Calculated properties

A pair made of H in an interstitial position and a missing Ge atom in tetragonal germanium dioxide was studied in PBE0 (remark: the host may rearrange around v_Ge–H_i(0); v_Ge–H_i can rearrange into a lower defect; the host may rearrange around v_Ge(-1); v_Ge can rearrange into a lower defect), where its binding energy (positive if they attract) (v_Ge(-1) + H_i(+1) → v_Ge–H_i(0)) equals 2.39 eV.